Computed values

With RPBE//rev-vdW-DF2, we obtain for the reaction MeCpH* → (MeCp)* + H* on Pt(111) (MeCpH: 1-methylcyclopentadiene) (remark: not checked against measurements) a reaction energy with each species adsorbed separately of -0.02 eV.
Calculations on the reaction MoF6 → MoF5* + F* (dissociative adsorption) on pristine TiN(100) surface (1.16 nm² cell) with r2SCAN+rVV10 (remark: not checked against measurements; its electronic state is in doubt; the path was followed in a higher electronic state) yield an energy of the product relative to the separated reactants of -7.08 eV.
Calculations on the reaction O-H* + Hf(NMe2)4 → O-Hf(NMe2)3* + HNMe2 (Hf(NMe2)4 = tetrakis(dimethylamido)hafnium) at a full inhibitor layer of trimethoxy(phenyl)silane (bound by SiPh(OMe)3 + H* → SiC8H11O2* + CH4O; 2.1 per nm²) on amorphous SiO2 with 4.1×10¹⁴ OH/cm² (1.45 nm² cell) with HSE06-D3(BJ)//r2SCAN+rVV10 (remark: not checked against measurements; one patch of a glass that a learned potential made; the slab has a lower form) yield an adsorbed-product state energy with respect to the isolated reactants of -1.08 eV and a ΔE_r for non-interacting reactants going to non-interacting products of -1.10 eV.
Calculations on the reaction CH3Cl* → CH3* + Cl* on Ru(0001) with r2SCAN+rVV10//rev-vdW-DF2 (remark: not checked against measurements) yield a reaction energy with each species adsorbed separately of -2.19 eV.
With r2SCAN+rVV10//rev-vdW-DF2, we obtain for Co(PF3)2(ads) → Co(PF3)(ads) + PF3(ads) on mixed-terminated (Co/Si) CoSi(100) (remark: this method puts whole depositions too far uphill; a bond is so stretched that an adsorbate may be little more than its pieces; the energy of spin polarization is rev-vdW-DF2's; the slab's lower magnetic state isn't used) a reaction energy with each species adsorbed separately of 0.04 eV.
Calculations on the reaction O-[C3H9Si]* + Ru(EtCp)2 → O-Ru(EtCp)* + [C3H9Si]EtCp (Ru(EtCp)2 = bis(ethylcyclopentadienyl)ruthenium) at a full inhibitor layer of (dimethylamino)trimethylsilane (bound by SiMe3(NMe2) + H* → SiC3H9* + C2H7N; 2.5 per nm²), less one molecule per cell, on amorphous HfO2 with 6.7 OH per nm² (1.19 nm² cell) with ωB97M-V//r2SCAN+rVV10 (remark: not checked against measurements; one patch of a glass that a learned potential made) yield an adsorbed-product state energy with respect to the isolated reactants of 3.11 eV and a ΔE_r for non-interacting reactants going to non-interacting products of 3.67 eV.
With optB88-vdW//rev-vdW-DF2, we obtain for the reaction Mo((CH3)3CN)2(HN(CH3)2)(NH2)* → Mo((CH3)3CN)2(NH2)* + HN(CH3)2* on Mo/N-terminated β-Mo2N(001) (remark: this method puts whole depositions too far uphill; the program warned about an electronic state) a reaction energy with each species adsorbed separately of -0.57 eV.
With r2SCAN on r2SCAN+rVV10 geometries, we obtain for the reaction Zn-O + HF → Zn-F + H-O of one molecule with one Zn-O bond in glassy InGaZnO4 (at one 1.97 Å bond picked as typical, with the attacked Zn bonded to 5 O, and the leaving O to 1 Ga, 1 Zn and 1 In at angles of 99° and 126° to the bond) (remark: the same calculation in r2SCAN+rVV10 missed its lab check on reaction energies; a learned potential made the glass; other bonds change too; the search is unsure in glasses with a metal; the molecule falls apart with no barrier; the attacked bond doesn't fully break; includes a lasting rearrangement of the glass) an energy change on reaction, starting from the free gas and the gas-free glass (negative when favoured) of 0.02 eV.
Calculations on the reaction CH3CHC* → CH2CHC* + H* on Si-terminated PtSi(011) (axes b < a < c) with RPBE//rev-vdW-DF2 (remark: not checked against measurements; the surface itself rearranges) yield a reaction energy with each species adsorbed separately of -0.11 eV.
With r2SCAN+rVV10, we obtain for the reaction O-H* + MoO2Cl2 → O-MoO2Cl* + HCl at a full inhibitor layer of HCOOH (bound by HCOOH + OH* → CHO2* + H2O; 4.5 per nm²), less one molecule per cell, on amorphous Al2O3 with 7.2×10¹⁴ OH/cm² (1.11 nm² cell) (remark: not checked against measurements; one patch of a glass that a learned potential made; the slab has a lower form) an adsorbed-product state energy with respect to the isolated reactants of -0.19 eV and a ΔE_r for non-interacting reactants going to non-interacting products of 0.33 eV.
With optB88-vdW//rev-vdW-DF2, we obtain for the reaction CHCC(O)CHCCC* → CHCC(O)CHC* + C2* on Ir(211) (remark: not checked against measurements) a reaction energy with each species adsorbed separately of -0.58 eV.
With rev-vdW-DF2//r2SCAN+rVV10, we obtain for the etch step *MoF4 + *F → MoF5(g) (the Mo is an adatom, and takes F from the terrace) on F-covered Mo(110) (0.9 F atoms per nm² on the terrace) (1.12 nm² cell) (remark: not checked against measurements) a reaction energy with the products still adsorbed of 0.94 eV and a ΔE_r to the lowest-energy adsorbed product found of 0.67 eV.
Calculations on the reaction Si-C + H2O → Si-OH + H-C of one molecule with one Si-C bond in hydrogenated amorphous SiCN with 21 atomic percent hydrogen (simulated as Si46N32C26H28) (lowest found in a search over such bonds) with r2SCAN on r2SCAN+rVV10 geometries (remark: the same calculation in r2SCAN+rVV10 missed its lab check on reaction energies; the glass is a bond-switching model; this glass's gap and easiest reactions may be those of defects) yield an energy change on reaction, starting from the free gas and the gas-free glass (negative when favoured) of -1.61 eV.
Calculations on the reaction O-H* + Hf(NEtMe)4 → O-Hf(NEtMe)3* + HNEtMe (first ligand exchange) on hydroxylated monoclinic ZrO2(-111), with 2.3 terminal OH, 2.3 bridging OH and 2.3 H2O per nm² (1.33 nm² cell) with rev-vdW-DF2//r2SCAN+rVV10 (remark: not checked against measurements) yield an energy change on going from the separated reactants to the separated products of -1.44 eV, an overall reaction energy at the best site found, separated reactants to separated products of -2.09 eV, a reaction energy from separated reactants to adsorbed products, before desorption of -1.83 eV and a desorption energy of the gas-phase product of 0.39 eV.
Calculations on the reaction AlH(CH3)2* + TiCl4* → AlH(CH3)2Cl* + TiCl3* on Al-terminated γ-TiAl(110) with RPBE//rev-vdW-DF2 (remark: this method puts whole depositions too far uphill; a bond is so stretched that an adsorbate may be little more than its pieces; may include the slab's own magnetism) yield a reaction energy with each species adsorbed separately of 0.27 eV.
Calculations on the reaction PH2* → PH* + H* (decomposition of an adsorbed fragment; the group's H moves to a surface Si atom that is two bonds from its site, and its P atom bonds to a surface Si atom that is two bonds from its site) at the two atoms of one dimer (Si-PH2 and Si-H) on otherwise clean Si(001)-2×1 (2.36 nm² cell) with r2SCAN+rVV10 (remark: not checked against measurements; a bare dimer is flat rather than buckled in some state) yield an E_rxn to the product, at the best site located of -0.64 eV.
With r2SCAN+rVV10, we obtain for the reaction Hf-N + H2O → Hf-OH + H-N of one molecule with one Hf-N bond in glassy Hf2Si2O5N2 (at one 2.12 Å bond picked as typical, with the attacked Hf bonded to 3 O and 2 N, and the leaving N to 1 Si and 2 Hf at angles of 99° and 135° to the bond) (remark: this method missed its lab check on reaction energies; a learned potential made the glass; other bonds change too; the search is unsure in glasses with a metal; the attacked bond doesn't fully break) an energy change on reaction, starting from the free gas and the gas-free glass (negative when favoured) of 0.17 eV.
With RPBE//rev-vdW-DF2, we obtain for CH3NH(ads) → CH2NH(ads) + H(ads) on Al-terminated Al3Ta(110) (remark: not checked against measurements) a reaction energy with each species adsorbed separately of 1.45 eV.
Calculations on the reaction MoCl5 → MoCl4* + Cl* at a full inhibitor layer of pentanenitrile (bound by BuCN → C5H8N* + ½ H2; 2.7 per nm²) on bare W(110) (1.48 nm² cell) with r2SCAN+rVV10 (remark: not checked against measurements; the inhibitors move aside, over an unknown barrier) yield an adsorbed-product state energy with respect to the isolated reactants of -2.04 eV.
Calculations on the reaction Al(CH3)2F* → Al(CH3)F* + CH3* on Rh(111) with optB88-vdW//rev-vdW-DF2 (remark: this method puts whole depositions too far uphill) yield a reaction energy with each species adsorbed separately of -0.12 eV.
With r2SCAN+rVV10, we obtain for the reaction SnH3* → SnH* + H2(g) (elimination from an adsorbed fragment; the group's H leaves with one of its own H atoms) at the two atoms of one dimer (Ge-SnH3 and Ge-H) on hydrogen-passivated (2×1) reconstruction of the silicon (001) surface, outside the reaction site (2.36 nm² cell) (remark: not checked against measurements; the surface rearranged as it relaxed) an E_rxn to fully separated products of 0.72 eV, a ΔE_r to the adsorbed product state, prior to desorption of 0.59 eV and a desorption energy of the gas-phase product of 0.12 eV.
With r2SCAN on r2SCAN+rVV10 geometries, we obtain for the reaction Si-O + H2O → Si-OH + H-O of one molecule with one Si-O bond in glassy Zn2SiO4 (at one 1.59 Å bond picked for a low product, with the attacked Si bonded to 4 O, and the leaving O to 1 Si and 1 Zn at an angle of 145° to the bond) (remark: the same calculation in r2SCAN+rVV10 missed its lab check on reaction energies; a learned potential made the glass; other bonds change too; the search is unsure in glasses with a metal; the molecule splits at another bond first) an energy change on reaction, starting from the free gas and the gas-free glass (negative when favoured) of -1.83 eV.
With optB88-vdW//rev-vdW-DF2, we obtain for the reaction C2* → 2 C* on Si-terminated tetragonal WSi2(112) (remark: not checked against measurements; the surface itself rearranges) a reaction energy with each species adsorbed separately of 0.17 eV.
With rev-vdW-DF2, we obtain for the reaction AlH2(CH3)* → AlH(CH3)* + H* on Al-terminated θ-CuAl2(001) (remark: this method puts whole depositions too far uphill) a reaction energy with each species adsorbed separately of 0.21 eV.